Computed values

When missing O atom with N added, near the boundary of amorphous HfO2 on amorphous InGaZn4O7 (1.0 angstroms inside the HfO2 (amorphous) from interface 1) is calculated with TASK (remark: one site in one model; one charge is only metastable; a nearby site is lower; a lower state of another sort isn't counted; includes a wider rearrangement of the stack; the same calculation in HSE06 missed its lab check), the +4/+3 trap level above the valence band edge of amorphous InGaZn4O7 is -0.11 eV.

We ran RPBE//r2SCAN+rVV10 on the reaction O-H* + Sn(OMe)4 → O-Sn(OMe)3* + MeOH (first ligand exchange) on α-cristobalite SiO2(101) with 4.9 single silanols per nm² (1.63 nm² cell) (remark: not checked against measurements) and found that its E_ads before reaction (negative = bound) is 0.07 eV, its reaction energy from separated reactants to separated products is -0.16 eV, its energy of reaction ΔE_r at the most favourable site studied (reactants and products both separated) is -0.16 eV, its ΔE (separated reactants → adsorbed products, before desorption) is -0.20 eV and its desorption energy of the gas-phase product is 0.04 eV.

We ran r2SCAN on HSE06 geometries on Ru incorporated on the Al sublattice (Ru_Al) in α-Al2O3 (charge 0, spin 1/2, about C3 symmetry, nucleus: O with 4 Al at 1.84 to 1.98 Å, 3.84 Å from the atom with the most spin, mean of 3 alike) (remark: in a test radical the isotropic part was over 25% off the all-electron value) and found that its isotropic ¹⁷O HFCC is -1.45 MHz and its anisotropic part b of the ¹⁷O hyperfine interaction (A∥ = a_iso + 2b) is -0.45 MHz.

We ran r2SCAN on r2SCAN+rVV10 geometries on a surface O atom (bonded to Ga, and to Hf of the adsorbate; 0.3 Å below the adsorbate-free surface's top heavy atom) beside the adsorbed product of the step O-H* + O-Hf(NEtMe)3* → (O)2Hf(NEtMe)2* + HNEtMe (earlier: Hf(NEtMe)4 binds at O-H and loses NEtMe as HNEtMe) on amorphous InGaZnO4 surface with OH at an areal density of 6.9 nm⁻² (adsorbate coverage of 0.86 per nm²) (remark: one small patch, and a learned potential made the glass; the surface is metastable, as it has a lower form; the product may have lower forms) and found that its Bader charge on O in the ground state is -1.20 e and its final-state partial charge on O from Bader analysis, including the charge of the core hole is -0.73 e.

When SiGe (F-43m) with Cd on 6.25% of the Si sites (1.5×10²¹ cm⁻³) (ordered alloy, periodic array of neutral dopants, at the undoped r2SCAN lattice, no spin-orbit coupling) is calculated with r²SCAN (remark: not checked against measurements), the rms hole–impurity matrix element times supercell volume at momentum transfer 0.80 Å⁻¹, 0.36 eV from the band edge is 220 eV Å³.

We ran binary-encounter-Bethe (BEB) theory on G0W0 levels//ωB97X-D3(BJ) on gaseous GaEt (name: ethylgallium) (remark: not checked against measurements) and found that its Maxwell-averaged electron ionisation rate coefficient ⟨σv⟩ at T_e = 2 eV is 7e-16 m³/s, its Maxwell-averaged electron ionisation rate coefficient ⟨σv⟩ at T_e = 3 eV is 3.8e-15 m³/s, its Maxwell-averaged electron ionisation rate coefficient ⟨σv⟩ at T_e = 5 eV is 1.9e-14 m³/s and its Maxwell-averaged electron ionisation rate coefficient ⟨σv⟩ at T_e = 10 eV is 8.1e-14 m³/s.

When gaseous Zr(GeH3)(NMe2)3 (name: tris(dimethylamido)(germyl)zirconium) is calculated with PBE0-D3(BJ)//ωB97X-D3(BJ) (remark: not checked against measurements), the IP_vert is 7.59 eV, the adiabatic ionization energy is 7.12 eV, the electron affinity E(optimized neutral) − E(optimized anion) is 0.16 eV and the E(neutral) − E(anion) at the anion's equilibrium geometry is 0.64 eV.

When the ligand transfer F* + NbCl5 → Cl* + NbFCl4, which hands Cl to a top Al atom (originally bonded to 5 F) on α-AlF3(01-12), 5c site (surface unit cell of 1.92 nm²) is calculated with rev-vdW-DF2//r2SCAN+rVV10 (remark: not checked against measurements), the reactant adsorption energy before reaction (negative means binding) is -1.42 eV.

We ran r2SCAN+rVV10 on rescaled r2SCAN geometries on the bound B–vacancy pair, with the vacancy on the Al site, in cubic AuAl2 (space group Fm-3m, no. 225) (B coordination: 7 Al + 1 Au, one Au atom shifted from Au site to Al site) (remark: not checked against measurements; the lowest interstitial has a host atom off its site, which may take a high barrier to reach) and found that its binding energy E_b between the vacancy and the B interstitial (zero-point vibrations omitted, positive if binding is favourable) is 2.26 eV and its vacancy trap binding energy for the boron interstitial (attraction positive, r2SCAN ZPVE included) is 2.26 eV.

We ran DD-PBE0 on HSE06 geometries on S incorporated on the O sublattice (S_O) in monoclinic ZrO2 (charge +3, spin 1/2, on the O site with 3 Zr at a mean 2.09 Å, about C1 symmetry, nucleus: Zr with 6 O at 2.03 to 2.30 Å and 1 S at 2.98 Å, 2.98 Å from the atom with the most spin) (remark: this charge is never the stable one; the isotropic part lacks core polarization) and found that its Zr-91 spin-dipolar hyperfine constant A_dip (A∥ = A_iso + 2A_dip) is -3.48 MHz.

When the cleavage of the Si–O bond by aqueous OH⁻ in the Si(OSiH3)(OH)2-OSiH3 cluster model of SiO2 (2 additional explicit H₂O, etchant at 1 mol L⁻¹, associative reaction path) is calculated with r2SCAN-D4/SMD//B3LYP-D4 (remark: this method missed its lab check), the activation free energy at 25 °C (largest rise from the reactants or any earlier minimum) is 54.7 kJ mol⁻¹ and the log10 of the per-bond transition state theory rate in s⁻¹ at 25 °C in 1 M etchant is 3.2.

We ran HSE06 on r2SCAN geometries on an O atom (bonded to 1 In, 1 Ga and 1 Zn; 1.64 Å from the defect) at an O vacancy holding two H (charge +2; as one H on metal and a hydroxyl; the missing O was bonded to 1 In, 1 Ga and 1 Zn; nearest metals Zn at 1.9 Å, Ga at 2.1 Å, In at 2.9 Å, Ga at 3.3 Å and Ga at 3.3 Å) in amorphous mixed oxide of indium, gallium and zinc in the atomic proportions 1:2:1 (remark: such values missed their lab check; a learned potential made the glass) and found that its electric quadrupole coupling constant C_Q of the O-17 nucleus is -4.38 MHz.